CuGa5Y (space group #123) by PET-OMat-S (machine-learned potential) -> ΔH_f -0.33 eV atom⁻¹
C5Nb2Si2Zr (space group #160) by PET-OMat-S (machine-learned potential) (remark: doubtful: the cell is unstable against strain in DFT) -> modulus of rigidity (Hill average) 50.53 GPa, Young's modulus (Voigt–Reuss–Hill average) 138.1 GPa, elastic constant C11 282.6 GPa, elastic constant C12 107.4 GPa, elastic constant C13 115.3 GPa, elastic constant C33 318.1 GPa
As2In4NP (space group #8), under uniaxial strain of +3% in the [001] direction, other dimensions fixed by DFT-LDA -> calculated bandgap energy 0.00 eV
Ba2Nb2O7 (space group #12) by AM05 -> electron band mass 1.55 m0
B4Co2W (space group #71) by DFT (PBEsol) -> electrical resistivity at 300 K 9.6 uOhm cm
CSZr2 (space group #160) by DFT (PBEsol) (remark: doubtful: the average over energy may be far from the value at the Fermi level itself, and can even change the other way) -> DOS near E_F (about ±0.2 eV) 0.118 states/eV per atom
BGaInP3 (space group #186), -3% (0001) biaxial strain, out-of-plane dimension fixed by PET-OMAD-S (machine-learned potential) -> strain energy per atom 20.62 meV atom⁻¹, mean in-plane stress (negative in compression) -6.264 GPa
MoSi2Ti3 (space group #65) by r2SCAN meta-GGA -> average volume per atom 14.9 Å³ per atom